tetragonal MgCdPbHgSe4 (I-4) by LDA (remark: doubtful: the cell and its end members may not have kept one structure) → formation energy referenced to the I-42m phases of MgCd2HgSe4 and MgPb2HgSe4 3.134 meV atom⁻¹